* In3Sc2Sr (P4/mmm): r²SCAN maximum ρλ over the transport axes 45.8 ×10⁻¹⁶ Ω m²
* Mg13Sc11 (Cmmm): r²SCAN maximum ρλ over the transport axes 24.0 ×10⁻¹⁶ Ω m², spin polarization P of the electric current -15 %
* SrPt2CuGa (I-4m2): r²SCAN maximum ρλ over the transport axes 25.6 ×10⁻¹⁶ Ω m²
* CaRh3SiSn (P-6m2): r²SCAN maximum ρλ over the transport axes 37.0 ×10⁻¹⁶ Ω m²